Simulation summary

At the r²SCAN+rVV10 level, Ba3ThTl2Pb6 in P-3m1, #164 shows a formation energy of -0.5 eV per atom.
According to r2SCAN meta-GGA, CrAl4 in Im-3m, #229 has a formation energy of 0.1 eV per atom. In the lab, CrAl4 (phase not stated) shows a formation enthalpy of -16.4 kcal/mol (298 K).